We ran PBEsol on Mg$_{3}$CdGe$_{2}$ in Pn$\bar{3}$m and found that its alloy formation enthalpy from the Fm$\bar{3}$m parent compounds Mg$_{2}$Ge and Cd$_{2}$Ge is -7.307 meV atom⁻¹.